DFT results

r2SCAN+U gives Cs3MnCrO8 (R3m, rhombohedral) an average volume per atom of 19.8 Å3/atom.

r²SCAN gives Pt5Si2(101) (I4/mmm, tetragonal) a surface energy of 1.71 J/m².

r2SCAN+rVV10 predicts that Th2Ir (P6/mmm, hexagonal) has a net magnetization of 0.00 μ_B/atom.

r²SCAN gives UPt3Ge (P4mm) a computed band gap of 0.00 eV.